DFT results

According to HSE06 on r2SCAN geometries, an In atom (bonded to 6 O; 2.83 Å from the defect) at interstitial H (charge -1; as a hydroxyl; nearest metals In at 2.6 Å, In at 2.7 Å, In at 2.7 Å, In at 2.8 Å and In at 2.9 Å) in amorphous phase of In-Ga-Zn-O with 10:1:1 cation stoichiometry (remark: such values missed their lab check, which had only other elements; a learned potential made the glass; it may ionize in a larger cell; metals trap two of the electrons, and in HSE06 such forms are almost never as stable as charge +1) has a ¹¹⁵In C_Q of -202 MHz.
At the LAK on r2SCAN geometries level, an In atom (neighbours O at 2.11, 2.17, 2.18 and 2.27 Å; H at 1.81 Å; nearest metal Zn at 3.00 Å; 1.81 Å from the defect) at an O vacancy holding two H (charge 0; as two H on metals; the missing O was bonded to 4 In; nearest metals In at 2.1 Å, In at 2.3 Å, In at 2.3 Å, In at 2.5 Å and Zn at 3.5 Å) in low-density a-InGaZnO4 (ρ = 5.53 g/cm³) (remark: such values missed their lab check, which had only other elements; a learned potential made the glass; the structure isn't a minimum in HSE06) shows a ¹¹⁵In C_Q of 107 MHz and an EFG asymmetry parameter η of 0.81.
At the r2SCAN level, an In atom (neighbours O at 2.11, 2.17, 2.23 and 2.30 Å; H at 1.74 Å; nearest metal Zn at 3.05 Å; 1.74 Å from the defect) at an O vacancy holding two H (charge 0; as two H on metals; the missing O was bonded to 3 In; nearest metals In at 2.0 Å, In at 2.3 Å, In at 2.8 Å, Zn at 3.5 Å and Zn at 3.6 Å) in amorphous indium zinc oxide with an atomic In:Zn ratio of 1:5 (remark: such values missed their lab check, which had only other elements; a learned potential made the glass) shows a ¹¹⁵In C_Q of -332 MHz and an EFG asymmetry parameter η of 0.73.
According to HSE06 on r2SCAN geometries, an In atom (bonded to 5 O; 3.30 Å from the defect) at an O vacancy holding one H (charge +1; as H on metal; the missing O was bonded to 1 In and 2 Ga; nearest metals Ga at 1.8 Å, In at 2.0 Å, Ga at 2.7 Å, Zn at 3.2 Å and In at 3.3 Å) in amorphous phase of In-Ga-Zn-O with 2:1:1 cation stoichiometry (remark: such values missed their lab check, which had only other elements; a learned potential made the glass) has a ¹¹⁵In C_Q of 239 MHz.
According to HSE06 on r2SCAN geometries, an In atom (bonded to 5 O; to 6 O without the defect; 2.76 Å from the defect) at an O vacancy holding one H (charge +1; as H on metal; the missing O was bonded to 2 In and 1 Ga; nearest metals Ga at 1.7 Å, In at 2.1 Å, In at 2.8 Å, Ga at 3.1 Å and Ga at 3.2 Å) in amorphous indium gallium oxide with an atomic In:Ga ratio of 1:1 (remark: such values missed their lab check, which had only other elements; a learned potential made the glass) has a ¹¹⁵In C_Q of 340 MHz.
At the r2SCAN with semicore states level, an In atom (bonded to 6 O at 2.07 to 2.39 Å) in amorphous phase of In-Ga-Zn-O with 4:1:1 cation stoichiometry (quenched structure 1, no defects) (remark: such values missed their lab check, which had only other elements; a learned potential made the glass; the sign means little, as η is near 1) shows a ¹¹⁵In C_Q of -198 MHz.
At the r2SCAN level, an In atom (bonded to 6 O; 2.68 Å from the defect) at interstitial H (charge +1; as a hydroxyl; nearest metals Zn at 2.3 Å, Zn at 2.5 Å, Zn at 2.5 Å, In at 2.6 Å and In at 2.7 Å) in amorphous phase of In-Ga-Zn-O with 3:1:2 cation stoichiometry (remark: such values missed their lab check, which had only other elements; a learned potential made the glass) shows a ¹¹⁵In C_Q of -106 MHz and an EFG asymmetry parameter η of 0.19.
According to LAK on r2SCAN geometries, an In atom (bonded to 5 O; 3.22 Å from the defect) at interstitial H (charge -1; as H on metal; nearest metals Zn at 1.7 Å, In at 1.8 Å, Ga at 2.8 Å, In at 3.2 Å and Zn at 3.2 Å) in amorphous phase of In-Ga-Zn-O with 1:3:2 cation stoichiometry (remark: such values missed their lab check, which had only other elements; a learned potential made the glass; the structure isn't a minimum in HSE06; usually not the lowest form at this charge) has a ¹¹⁵In C_Q of 376 MHz.